First-principles data

When dissolved Pd in CuAl2 (I4/mcm) (rich limits set by the pure elements or spontaneous vacancies, ignoring other compounds) is calculated with RPBE on r2SCAN geometries (remark: the same calculation in r2SCAN missed its lab check), the equilibrium activation energy of diffusion by Al vacancies, from its most stable site (Cu-rich) is 1.95 eV and the equilibrium activation energy of diffusion by Al vacancies, from its most stable site (Al-rich) is 2.86 eV.